DFT results

formula & space group & system & method & remark & calculated smallest direct gap [eV] & experiment \\
\hline
ScGaN2 & P3m1 & - & PBEsol & - & 2.284 & - \\
ScAlN2 & R-3m & - & LDA & - & 2.458 & - \\
MgZnTe2 & P-4m2 & +1% biaxial strain in the (001) plane & HSE06 & - & 2.424 & - \\
antifluorite sodium selenide & - & +2% biaxial strain parallel to (110) & GW (G0W0 from PBE) & - & 3.460 & - \\
HgF2 & Fm-3m & - & HSEsol & - & 2.737 & - \\
antifluorite lithium selenide & - & [001] axis strained uniaxially by +0.8% & HSE06@PBE & - & 4.385 & - \\
indium phosphide (InP) & - & +0.75% biaxial strain parallel to (001) & GW (G0W0 from LDA) & - & 1.156 & unstrained InP (sphalerite, F-43m): band gap 1.35 eV (at Γ) \\
Ruddlesden-Popper barium orthostannate & - & - & AM05 & - & 3.130 & - \\
pyrite FeS2 & Pa-3 & - & GW (G0W0 from PBE) & doubtful: the gap is so narrow that the bands may be crossed or inverted & 0.173 & - \\
AlBP2 & R3m & [11-20] axis strained uniaxially by +1% & HSE06 & - & 2.253 & - \\
In2AlSb3 & I-4m2 & fixed Ga2AlSb3 cell & PBE+D3(BJ) & - & 1.025 & - \\
cubic cesium strontium chloride & - & - & HSE06@PBE & - & 6.518 & - \\